IrAs₃ (110) [Im3̄]/As₂S₃ (010) [P2₁/c] interface / r²SCAN+rVV10 / work of separation per unit area 0.95 J/m² / shortest interatomic distance across the interface 2.35 angstrom / interfacial dipole energy -0.24 eV
Pt₃Sn (111)/AlF₃ (112̄0) / r²SCAN+rVV10 (remark: this method failed a lab check: a work of adhesion's change between two substrates) / interface separation energy 0.25 J/m² / work of adhesion (capped at twice the metal surface energy) 0.25 J/m² / angle of contact 148 deg